Computed values

Calculations on TiNi2Pt2 (space group No. 13) ((2,2) superlattice) with r2SCAN yield a ΔEf of -0.22 eV atom⁻¹.

With PBEsol+DMFT, we obtain for Au2MnRhS4 (space group No. 13) ((2,2) superlattice) a calculated E_gap of 0.00 eV.

Calculations on Sc2AlGaN4 (space group No. 6) ((2,2) superlattice) with PBEsol (remark: doubtful) yield a hole eff. mass (directional harmonic avg.) of 1.159 mₑ.

Calculations on YNi2Si2 (space group No. 129) with r2SCAN yield a D_calc of 5.946 g/cm3, an average distance from each atom to its closest neighbor of 2.448 Å, a cell parameter a of 3.931 Å, a unit-cell edge length c of 9.485 Å and a mean bond length at the Si site for 4-fold coordination of 2.307 Å.

With PBEsol, we obtain for MgNd2CoCd (space group No. 123) an atomic volume of 24.7 Å3/atom.

Calculations on Sc2Ag2Cu2InGa (space group No. 115) ((2,2) superlattice) with r2SCAN yield a DOS within ~0.4 eV of EF of 0.347 states/eV per atom.

Calculations on CuPdSn (space group No. 139) with MACE-MPA-0 (machine-learned potential) yield a ΔEf of -0.28 eV atom⁻¹.

Calculations on Co2FeGa (space group Fm-3m) with PBEsol yield a DOS within ~0.4 eV of EF of 0.510 states/eV per atom, a spin polarization ratio near the Fermi energy of -14.19 %, a maximum spin magnetic moment on a single atom of 2.721 μ_B, a magnetocrystalline anisotropy energy (positive for an easy axis) of 0.000 meV/atom, a volumetric magnetocrystalline anisotropy Kmc (positive for easy axis, negative for easy plane) of 0.000 MJ/m³ and an orbital moment m_orb of the most strongly magnetic element of 0.051 μ_B.

Calculations on Mn2CoIrPt4 (space group No. 123) ((2,2) superlattice) with PBEsol (remark: not the ground state) yield a ΔEf of -0.20 eV atom⁻¹.

Calculations on YbPdSb (space group F-43m) with optB88-vdW (remark: doubtful: it includes the strain energy of another functional's geometry) yield a ΔEf of -0.92 eV atom⁻¹.

Calculations on Ni3Sn (space group No. 59) with r2SCAN yield a DOS within ~0.4 eV of EF of 0.841 states/eV per atom.

With LDA, we obtain for a sheet of TaNbCSe2 (2L, parallel, top-layer Se over bottom-layer Nb) (remark: doubtful) a DOS within ~0.2 eV of EF of 0.232 states/eV per atom.

Calculations on chalcopyrite magnesium silicon arsenide (space group No. 122) with LDA yield a hole eff. mass (directional harmonic avg.) of 0.215 mₑ.

With HSE06, we obtain for Ba4CuAuAs2 (space group No. 123) ((1,1) superlattice) a calculated E_gap of 0.65 eV.

With EV93, we obtain for Ti2Ni (space group I4/mmm) a DOS within ~0.4 eV of EF of 0.890 states/eV per atom.

With PET-MAD-S 1.6 (machine-learned potential), we obtain for ordered Si0.5Ge0.5O2 (space group No. 17) ((2,2) superlattice) an atomic volume of 15.3 Å3/atom.

With r2SCAN+D3(BJ), we obtain for HfTiS4 (space group P-3m1) (1 + 1 superlattice) an atomic volume of 20.8 Å3/atom.

Calculations on germanium(IV) sulfide (space group No. 14) with r2SCAN+D3(BJ) yield a calculated E_gap of 2.65 eV. Measurements on GeS2 (phase not stated) find a band gap of 3.4 eV.

Calculations on Hg4SrAs2 (space group R-3m) with LAK (remark: doubtful: it includes the strain energy of another functional's geometry) yield a ΔEf of 0.06 eV atom⁻¹.

Calculations on SnZnTeSe (space group No. 156) with LDA yield a calculated E_gap of 0.42 eV.

With LDA, we obtain for Cr2Ru2Fe2InGa (space group P-4m2) (1 + 1 superlattice) a DOS within ~0.4 eV of EF of 1.036 states/eV per atom, a spin polarization ratio near the Fermi energy of 65.11 % and a maximum spin magnetic moment on a single atom of 1.748 μ_B.

With HSE12, we obtain for a sheet of GaTeSiAs (parallel bilayer, Te-on-Te stacking) (remark: doubtful) an electron affinity of 4.29 eV.

With SevenNet-l3i5 (machine-learned potential), we obtain for YLuBi2O8 (space group No. 2) ((2,2) superlattice) a bulk modulus K of 115 GPa.

Calculations on TiVB2 (space group No. 12) ((4,4) superlattice) with r2SCAN yield a mean bond length at the V site for 7-fold coordination of 2.304 Å and a mean bond length at the Ti site for 7-fold coordination of 2.331 Å.

With WC, we obtain for ordered LaGe0.25Si0.75 (space group No. 25) a DOS within ~0.4 eV of EF of 0.820 states/eV per atom.

Calculations on ordered Hf2In0.5Ga0.5 (space group No. 12) with PBEsol yield an atomic volume of 20.3 Å3/atom.

Calculations on BaCaPb (space group Pnma) with PBEsol (remark: doubtful: the gap is so narrow that the bands may be inverted) yield a conduction-band effective mass of 0.12 mₑ.

Calculations on LaPdGa2Si (space group Imm2) with v2-sregTM yield a DOS within ~0.4 eV of EF of 0.278 states/eV per atom.

With r2SCAN, we obtain for wurtzite GaN (space group P63mc) a calculated E_gap of 2.30 eV. In experiments on it, the band gap is 3.4 eV (2H).

With r2SCAN, we obtain for CaPd2GeSi (space group No. 107) a DOS within ~0.4 eV of EF of 0.492 states/eV per atom.

Calculations on ordered MgSe0.5S0.5 (space group No. 26) ((1,1) superlattice) with PET-OMat-S (machine-learned potential) yield an atomic volume of 25.0 Å3/atom.

Calculations on ThSi2-type yttrium disilicide (space group No. 141) with r2SCAN yield a ΔEf of -0.58 eV atom⁻¹.